1. YZrSb (space group I4/mmm): r2SCAN mean spins with what they induce (Y) 0.24 μB, mean spins with what they induce (Zr) 0.12 μB
2. Nd4MgIr (space group F-43m): r2SCAN field gradient Vzz (Ir) 26.6 ×10²¹ V/m², field gradient's asymmetry (Ir) 0.00, quadrupole coupling size (Ir) 525 MHz, highest NQR line (Ir) 263 MHz
3. Ta6O13(TeO3)2 (space group P63/m), W on Ta's site, in the growth that favours it most: r2SCAN+rVV10 with HSE06 band edges formation energy with Fermi level at valence band top (charge +1) -2.07 eV, formation energy with Fermi level at valence band top (charge 0) 1.20 eV, formation energy with Fermi level at valence band top (charge -1) 4.97 eV
4. Pr<sub>3</sub>Os<sub>4</sub>Ge<sub>13</sub> (space group Pm-3n): r2SCAN field gradient Vzz (Os) 6.02 ×10²¹ V/m², field gradient's asymmetry (Os) 0.00, quadrupole coupling size (Os) 125 MHz, highest NQR line (Os) 62.6 MHz
5. CoNiAl<sub>2</sub> (space group P4/mmm): r2SCAN spin wave stiffness 1160 meV Å², exchange stiffness 7.5 pJ/m
6. Cu<sub>2</sub>SiO<sub>3</sub> (space group Imm2): GW (G0W0 from r2SCAN) theoretical least direct gap 2.54 eV, theoretical band gap with spin-orbit coupling 2.35 eV, theoretical least direct gap with spin-orbit coupling 2.52 eV
7. CsCoOsP<sub>2</sub> (space group I-4m2), Mössbauer signal from 189Os nuclei: r2SCAN isomer shift against a source of ¹⁸⁹Ir (Os) -0.29 mm/s, quadrupole coupling (Os) 12.81 mm/s, field gradient Vzz (Os) 18.0 ×10²¹ V/m², field gradient's asymmetry (Os) 0.00
8. bilayer with Bi<sub>2</sub>Te<sub>3</sub> on top of In2Se3-oct: r2SCAN+rVV10 with HSE06 band edges (remark: this method failed a lab check: barrier for holes) hole barrier from the lower sheet into the upper -1.187 eV